With RPBE on rescaled rev-vdW-DF2 geometries, we obtain for substitutional Zn at a site 3.0 Å below the Mo(100) surface (remark: the same calculation in rev-vdW-DF2 missed its lab check on pure metals) an E<sub>f</sub>(Zn_Mo) with respect to solid Zn and Mo of 0.46 eV and an energy of segregation from the corresponding site 4.6 Å deep to this site (negative if favorable) of -0.42 eV.
Calculations on a single In-for-Ni substitution 3.8 Å under the terminating Si plane of NiSi<sub>2</sub>(111) with RPBE on rescaled rev-vdW-DF2 geometries (remark: the same calculation in rev-vdW-DF2 missed its lab check on pure metals; metastable, as a structure with a displaced host atom lies over 1 eV lower) yield a formation energy of substitutional In on the Ni site relative to InH<sub>3</sub>(g) − 3/2 H<sub>2</sub>(g) and ferromagnetic Ni(s) of 3.05 eV.
With r2SCAN+rVV10 on rescaled rev-vdW-DF2 geometries, we obtain for Zn-doped stepped Rh(211) (one substitutional dopant in the top plane) (remark: the same calculation in rev-vdW-DF2 missed its lab check on pure metals; the slab may have a lower magnetic state) an E<sub>f</sub>(Zn_Rh) with respect to solid Zn and Rh of -1.43 eV and an energy of segregation from the corresponding site 4.5 Å deep to this site (negative if favorable) of -1.01 eV.
With PBEsol on r2SCAN geometries, we obtain for Ti at an Nb site in a-NbN (site-averaged) (remark: not checked against measurements; a learned potential made the glass) a substitutional energy with respect to bulk titanium and bulk niobium of -1.00 eV.
Calculations on substitutional Ru at a site 4.6 Å below the Nb(110) surface with RPBE on rescaled rev-vdW-DF2 geometries (remark: the same calculation in rev-vdW-DF2 missed its lab check on pure metals) yield an E<sub>f</sub>(Ru_Nb) with respect to solid Ru and Nb of -1.06 eV.
Calculations on substitutional As at a site 3.1 Å below the W(100) surface with rev-vdW-DF2 (remark: this method missed its lab check on pure metals) yield an energy change on replacing one tungsten atom with arsenic drawn from gaseous AsH<sub>3</sub> less 3/2 H<sub>2</sub>, the removed atom going to solid tungsten of 0.70 eV and an energy of segregation from the corresponding site 4.6 Å deep to this site (negative if favorable) of -0.56 eV.
With RPBE on rescaled rev-vdW-DF2 geometries, we obtain for the NiSi(111) slab with one O atom substituted at the Ni site 4.0 Å below its Ni/Si-terminated surface (shortest axis b, longest axis c, oxygen relaxes out of the lattice site) (remark: the same calculation in rev-vdW-DF2 missed its lab check on pure metals; a whole plane shifted sideways, so it may depend on the slab's size) a ΔE<sub>subst</sub> with H<sub>2</sub>O(g) → O + H<sub>2</sub>(g) as the O source and ferromagnetic Ni(s) as the Ni sink of 2.46 eV.
Calculations on Ge substituting for one Ir atom in the first layer of the Ir(100) surface with r2SCAN+rVV10 on rescaled rev-vdW-DF2 geometries (remark: the same calculation in rev-vdW-DF2 missed its lab check on pure metals; the real surface reconstructs, unlike this one) yield an E<sub>f</sub>(Ge_Ir) with respect to solid Ge and Ir of -1.22 eV and an energy of segregation from the corresponding site 3.8 Å deep to this site (negative if favorable) of -1.70 eV.
With RPBE on rescaled rev-vdW-DF2 geometries, we obtain for substitutional Si at a top-layer Al site of the Al-terminated NiAl(100) surface (remark: the same calculation in rev-vdW-DF2 missed its lab check on pure metals; the clean slab may be magnetic) an E<sub>f</sub>(Si_Al) with respect to solid Si and Al of 0.30 eV.
With r2SCAN+rVV10 on rescaled rev-vdW-DF2 geometries, we obtain for substitutional Ag at a top-layer Si site of the Si-terminated tetragonal MoSi<sub>2</sub>(112) surface (remark: the same calculation in rev-vdW-DF2 missed its lab check on pure metals) an E<sub>f</sub>(Ag_Si) with respect to solid Ag and Si of 0.85 eV and an energy of segregation from the corresponding site 4.4 Å deep to this site (negative if favorable) of -2.36 eV.
Calculations on Mo in place of one Si atom 5.1 Å below the Si-terminated C49-TiSi2(021) surface (axes a < c < b) with r2SCAN+rVV10 on rescaled rev-vdW-DF2 geometries (remark: the same calculation in rev-vdW-DF2 missed its lab check on pure metals; the real surface would probably be partly covered by its own adatoms) yield an E<sub>f</sub>(Mo_Si) with respect to solid Mo and Si of 2.29 eV.
With BEEF-vdW on rescaled rev-vdW-DF2 geometries, we obtain for the CoSi(100) slab with one S atom substituted at the Co site 0.9 Å below its Co/Si-terminated surface (S moves off-site on relaxation) (remark: the same calculation in rev-vdW-DF2 missed its lab check on pure metals; the clean slab may be magnetic; metastable, as the impurity lies lower away from the site) a ΔE<sub>subst</sub> with H<sub>2</sub>S(g) → S + H<sub>2</sub>(g) as the S source and ferromagnetic Co(s) as the Co sink of 0.36 eV.
Calculations on substitutional B at a top-layer Al site of the Al-terminated Al<sub>3</sub>Ti(110) surface with RPBE on rescaled rev-vdW-DF2 geometries (remark: the same calculation in rev-vdW-DF2 missed its lab check on pure metals) yield an energy change on replacing one aluminum atom with boron drawn from gaseous BH<sub>3</sub> less 3/2 H<sub>2</sub>, the removed atom going to solid aluminum of 0.59 eV and an energy of segregation from the corresponding site 5.4 Å deep to this site (negative if favorable) of -0.63 eV.
Calculations on substitutional I at a site 3.7 Å below the Cu(110) surface with BEEF-vdW on rescaled rev-vdW-DF2 geometries (remark: the same calculation in rev-vdW-DF2 missed its lab check on pure metals) yield a formation energy of substitutional I on the Cu site relative to HI(g) − 1/2 H<sub>2</sub>(g) and Cu(s) of 2.42 eV.
With RPBE on rescaled rev-vdW-DF2 geometries, we obtain for the Si-terminated ZrSi<sub>2</sub>(021) surface with one Si atom at 0.4 Å depth replaced by Cu (axes c < a < b, Cu relaxes off the site) (remark: the same calculation in rev-vdW-DF2 missed its lab check on pure metals) an E<sub>f</sub>(Cu_Si) with respect to solid Cu and Si of -0.02 eV and an energy of segregation from the corresponding site 5.3 Å deep to this site (negative if favorable) of -0.96 eV.
Calculations on one As atom replacing one Al atom 2.3 Å under the Al-terminated (001) face of theta-phase CuAl<sub>2</sub> with r2SCAN+rVV10 on rescaled rev-vdW-DF2 geometries (remark: the same calculation in rev-vdW-DF2 missed its lab check on pure metals; metastable, as the impurity lies lower away from the site) yield an energy change on replacing one aluminum atom with arsenic drawn from gaseous AsH<sub>3</sub> less 3/2 H<sub>2</sub>, the removed atom going to solid aluminum of 0.14 eV and an energy of segregation from the corresponding site 4.7 Å deep to this site (negative if favorable) of 0.10 eV.
Calculations on Ir on Ta's site in amorphous Ta50N32O18 (mean over sites) with PBEsol on r2SCAN geometries (remark: not checked against measurements; a learned potential made the glass) yield a substitutional energy with respect to bulk iridium and bulk tantalum of 1.53 eV.
With r2SCAN+rVV10 on rescaled rev-vdW-DF2 geometries, we obtain for Ag in place of one Ru atom 0.7 Å below the Ru(10-10) surface (remark: the same calculation in rev-vdW-DF2 missed its lab check on pure metals) an E<sub>f</sub>(Ag_Ru) with respect to solid Ag and Ru of 0.84 eV and an energy of segregation from the corresponding site 4.6 Å deep to this site (negative if favorable) of -0.96 eV.
With rev-vdW-DF2, we obtain for a single Ag-for-Ta substitution 0.8 Å under the terminating Si plane of TaSi<sub>2</sub>(10-12) (remark: this method missed its lab check on pure metals) an E<sub>f</sub>(Ag_Ta) with respect to solid Ag and Ta of 1.82 eV and an energy of segregation from the corresponding site 4.2 Å deep to this site (negative if favorable) of -1.83 eV.
Calculations on a single N-for-Nb substitution 3.3 Å under the terminating Si plane of NbSi<sub>2</sub>(10-12) (N moves off-site on relaxation) with BEEF-vdW on rescaled rev-vdW-DF2 geometries (remark: the same calculation in rev-vdW-DF2 missed its lab check on pure metals) yield an energy change on replacing one niobium atom with nitrogen drawn from gaseous NH<sub>3</sub> less 3/2 H<sub>2</sub>, the removed atom going to solid niobium of 4.59 eV and an energy of segregation from the corresponding site 4.1 Å deep to this site (negative if favorable) of -0.69 eV.
Calculations on Sn in place of one Si atom 2.5 Å below the Si-terminated tetragonal WSi2(112) surface with r2SCAN+rVV10 on rescaled rev-vdW-DF2 geometries (remark: the same calculation in rev-vdW-DF2 missed its lab check on pure metals) yield an E<sub>f</sub>(Sn_Si) with μ_Sn from solid α-Sn and μ_Si from solid Si of 2.44 eV and an energy of segregation from the corresponding site 4.4 Å deep to this site (negative if favorable) of 0.33 eV.
With r2SCAN+rVV10 on rescaled rev-vdW-DF2 geometries, we obtain for B in place of one N atom 2.4 Å below the N-terminated ε-TaN(10-11) surface (remark: the same calculation in rev-vdW-DF2 missed its lab check on pure metals) a substitution energy (B taken from gaseous BH3 minus 3/2 H2, N returned to gaseous NH3 minus 3/2 H2) of 0.67 eV and an energy of segregation from the corresponding site 4.8 Å deep to this site (negative if favorable) of -0.38 eV.
Calculations on the CsCl-type RuSi(110) slab with one I-for-Si substitution 2.1 Å below its Ru/Si-terminated surface with BEEF-vdW on rescaled rev-vdW-DF2 geometries (remark: the same calculation in rev-vdW-DF2 missed its lab check on pure metals) yield a formation energy of substitutional I on the Si site relative to HI(g) − 1/2 H<sub>2</sub>(g) and Si(s) of 5.22 eV and an energy of segregation from the corresponding site 4.2 Å deep to this site (negative if favorable) of -0.07 eV.
Calculations on a single Zn-for-Mo substitution 4.1 Å under the terminating Si plane of Mo<sub>3</sub>Si(110) with r2SCAN+rVV10 on rescaled rev-vdW-DF2 geometries (remark: the same calculation in rev-vdW-DF2 missed its lab check on pure metals) yield an E<sub>f</sub>(Zn_Mo) with respect to solid Zn and Mo of 1.72 eV.